Simulation summary

Calculations on a Ga atom (bonded to 5 O; 3.76 Å from the defect) at an O vacancy (charge 0; the missing O was bonded to 2 In and 2 Ga; nearest metals In at 1.8 Å, Ga at 1.8 Å, In at 2.1 Å, Ga at 2.3 Å and Ga at 3.7 Å) in amorphous indium gallium oxide with an atomic In:Ga ratio of 2:1 with HSE06 on r2SCAN geometries (remark: such values missed their lab check; a learned potential made the glass; the sign means little, as η is near 1) yield a ⁷¹Ga quadrupolar coupling constant C_Q of 11.3 MHz. With B3LYP-D4/C-PCM, we obtain for the fourth transition state in the aqueous cleavage of the Sc-O bond of Sc(OH)2(H2O)-OSi(OH)3 (a cluster model of a silicate of Sc) by HF2⁻ (3 further explicit waters, etchant at 1 mol/L, a path on which the metal first binds the new group; at this point: Sc-O breaks) a d(Sc–O) for the bond to the leaving group of 2.801 Å and an imaginary-mode frequency νi (magnitude) of 48 cm-1. With DD-PBE0 on r2SCAN geometries, we obtain for W interstitial in a-HfAl2O5 (charge +2, Fermi level at the gap centre, ⟨lowest-energy site⟩ averaged over the simulation cells) (remark: not checked against measurements; a learned potential made the glass) a solution energy relative to a free W atom of -4.82 eV. Calculations on the reaction Ru(C2H5)Cp(CO)2* → Ru(C2H5)Cp(CO)* + CO* on Ru(10-15) precovered with 4.1 C2H5 per nm² (slab cell with a surface area of 1.69 nm²) with RPBE//rev-vdW-DF2 (remark: it binds differently on the clean surface) yield a coverage-induced shift of the transition-state energy from its clean-surface value, both relative to the gas phase of 2.02 eV. Calculations on S on Zn's site in zinc-blende ZnS (F-43m) (net spin 0 μB at charge 0 and 1 μB at charge -1) with HISS (remark: a lower electronic state was found; such values missed their lab check) yield a PL FWHM (0 K, hole capture, initial charge -1) of 0.25 eV. With rev-vdW-DF2, we obtain for an ordered monolayer of the phosphonic acid C10H6F17O3P (R-PO(OH)2 → RPO3H* + H*, R = 1H,1H,2H,2H-perfluorodecyl, H* on a surface anion) on clean hexagonal La2O3(0001) (2.99 molecules/nm², 2 per cell) (remark: this kind of calculation missed its lab check; protons moved, so the layer isn't quite the equation's product; includes a rearrangement of the surface) a molecular layer thickness, taken as the vertical distance from the uncoated surface's top atom to the layer's top atom, H not counted of 13.3 Å. With rev-vdW-DF2, we obtain for TiCl4(g) + 2 Si3H8(g) → TiSi2(s) + 2 SiCl2(g) + 4 H2(g) + 2 SiH4(g) (remark: this method missed its lab check, putting depositions too far uphill) a ΔE_elec of reaction of 2.00 eV, a ΔG_rxn (200 °C, each gas at 1 bar) of -0.87 eV, a ΔG_rxn (300 °C, each gas at 1 bar) of -1.40 eV and a ΔG_rxn (400 °C, each gas at 1 bar) of -1.93 eV. Calculations on the reaction Si-O + NH3 → Si-NH2 + H-O of one molecule with one Si-O bond in non-crystalline La2Si2O7 (for cleavage of one typical Si–O bond of length 1.61 Å, Si center bound to 4 O, departing O bound to 1 Si and 2 La, angles at O of 95° and 139° to the bond) with r2SCAN+rVV10 (remark: barely checked against measurements; a learned potential made the glass; other bonds change too; probably about 0.2 eV too low, to judge by coupled cluster on molecules; the search is unsure in glasses with a metal; includes the molecule's move from another atom, where it may react more easily; the attacked bond doesn't fully break) yield a barrier to reaction from the molecule's energetically most favourable state beside the bond of 2.14 eV.